DFT results

[WC] Au2 In1 Sb1 (P-1): mean density of states in a window of roughly ±0.4 eV centred on EF = 0.406 states/eV per atom
[WC] Co6 Fe5 Ga1 (Cmmm), +0.75% shear, axes [001] and [010]: mean density of states in a window of roughly ±0.4 eV centred on EF = 0.778 states/eV per atom, spin polarisation of the electronic states near the Fermi level = -57.44 %, maximum site-projected spin moment = 2.741 Bohr magnetons
[SevenNet-l3i5 (machine-learned potential)] Hf3 Ir2 Ru4 Ti3 (P4/mmm): Hill shear modulus = 37.17 GPa, polycrystalline Young's modulus (Hill) = 105.6 GPa, C11 = 282.8 GPa, C12 = 172.1 GPa, C13 = 206.7 GPa, C33 = 247.9 GPa
[PBEsol] Pd2 Pt1 Yb1 (P4/mmm) (remark: 4f levels left out): computed Eg = 0.00 eV